Calculated properties

With r²SCAN+rVV10, we obtain for the reaction Ru(tmm)(CO)3 → Ru(tmm)(CO)2* + CO* (Ru(tmm)(CO)3 = tricarbonyl(trimethylenemethane)ruthenium) at a full inhibitor layer of butanal (bound by butanal → C4H7O* + ½ H2; 5.6 per nm²), less one molecule per cell, on bare (100) face of TiN (1.78 nm² surface unit cell) (remark: not checked against measurements) a transition-state energy referenced to the reactants at infinite separation of 1.90 eV, an activation barrier relative to the adsorbed state of 2.48 eV, a transition-state destabilization by the inhibitor (positive if raised), inhibited minus uninhibited surface at their respective best sites of 2.67 eV and an E(adsorbed products) − E(separated reactants) of 0.63 eV.

With r²SCAN+rVV10, we obtain for the reaction Mo(cht)(CO)3 → Mo(cht)(CO)2* + CO (Mo(cht)(CO)3 = tricarbonyl(cycloheptatriene)molybdenum) at a full inhibitor layer of bis(dimethylamino)dimethylsilane (bound by SiMe2(NMe2)2 + H* → SiC4H12N* + C2H7N; 2.1 per nm²) on OH-terminated amorphous SiO2 (4.1 OH nm⁻²) (1.45 nm² surface unit cell) (remark: an unconfirmed saddle; one patch of a glass that a learned potential made; other bonds change too; the slab has a lower form) a r‡(Mo–O) for the reacting atoms of 2.49 Å and a r‡(Mo–C) for the reacting atoms of 2.69 Å.

Calculations on loss of one H atom from adsorbed CHOH to the surface, forming HCO* and H*, on Si-terminated NbSi2(10-12) with r²SCAN+rVV10//rev-vdW-DF2 (remark: not checked against measurements; the surface itself rearranges) yield a ΔrE for separately adsorbed species of -0.77 eV.

Calculations on an O atom (neighbours Ga at 1.82 Å (which has 4 O), In at 2.09 Å (5 O), In at 2.13 Å (5 O); 2.74 Å from the defect) at an O vacancy (charge +2; the missing O was bonded to 1 In and 2 Ga; nearest metals In at 2.2 Å, Ga at 3.0 Å, Ga at 3.0 Å, Zn at 3.1 Å and Ga at 3.4 Å) in amorphous mixed oxide of indium, gallium and zinc in the atomic proportions 1:1:2 with r²SCAN (remark: not checked against measurements; a learned potential made the glass; without the cell's charged background, about 0.2 eV higher per unit of positive charge; with the core hole its sign may differ) yield an O 1s XPS binding energy shift (initial-state approximation) referenced to the mean of all O sites in the defect-free film of 0.11 eV and an initial-state O 1s core-level binding energy shift relative to the same atom in the defect-free structure of 0.49 eV.